- wurtzite GaN, v_Ga–S_N center, charge -1, spin 1/2, about C1 symmetry, nucleus: Ga with 4 N at 1.94 to 1.95 Å, 4.73 Å from the atom with the most spin: HSE06 (remark: the isotropic part lacks core polarization) ⁶⁹Ga A-tensor eigenvalue of least magnitude 3.59 MHz, gallium-69 hyperfine parameter along the principal axis of second-strongest coupling 3.73 MHz, largest-magnitude principal value of the ⁶⁹Ga hyperfine tensor 9.61 MHz
- beta-Ga2O3 (C2/m), C on O's site next to Ge on Ga's site, charge 0, spin 1/2, on the Ga site with 4 O at a mean 1.84 Å and the O site with 3 Ga at a mean 1.87 Å, about C1 symmetry, nucleus: Ga with 1 C at 1.93 Å and 5 O at 1.97 to 2.20 Å, 1.93 Å from the atom with the most spin: HSE06 (remark: the isotropic part lacks core polarization) ⁶⁹Ga A-tensor eigenvalue of least magnitude -182 MHz, gallium-69 hyperfine parameter along the principal axis of second-strongest coupling -195 MHz, largest-magnitude principal value of the ⁶⁹Ga hyperfine tensor -197 MHz